compound & space group & case & functional & remark & principal ²⁹Si hyperfine value (smallest in size) [MHz] & principal ²⁹Si hyperfine value (middle in size) [MHz] & principal ²⁹Si hyperfine value (largest in size) [MHz] \\
\hline
diamond cubic Si & Fd-3m & B on Si's site next to interstitial Co, charge 0, spin 1, about C3v symmetry, nucleus: Si with 4 Si at 2.36 to 2.39 Å and 1 Co at 2.79 Å, 2.79 Å from the atom with the most spin, mean of 3 alike & HSE06 & the isotropic part lacks core polarization & -10.5 & -11.4 & -13.6 \\
4H-SiC & P6$_{3}$mc & H–Mg defect pair (H$_{\mathrm{i}}$–Mg$_{\mathrm{Si}}$), 4H polytype, charge +1, spin 1, on the quasi-cubic site of Si, about Cs symmetry, nucleus: Si with 4 C at 1.86 to 1.88 Å, 1.86 Å from the atom with the most spin, mean of 2 alike & HSE06 & the isotropic part lacks core polarization & 11.1 & 12.6 & 13.1 \\
beta-Si$_{3}$N$_{4}$ & - & Si-site As (As$_{\mathrm{Si}}$), charge -2, spin 1/2, about C1 symmetry, nucleus: Si with 4 N at 1.70 to 1.75 Å, 2.7 Å from the atom with the most spin & HSE06 & this charge is never the stable one; the isotropic part lacks core polarization & -11.9 & -12.7 & -16.5 \\
low quartz (SiO$_{2}$) & - & Cu–C defect pair (Cu$_{\mathrm{i}}$–C$_{\mathrm{Si}}$), charge +2, spin 1/2, about C1 symmetry, nucleus: Si with 4 O at 1.59 to 1.68 Å and 1 Cu at 2.61 Å, 2.61 Å from the atom with the most spin & HSE06 & the isotropic part lacks core polarization & 6.45 & 7.92 & 8.93 \\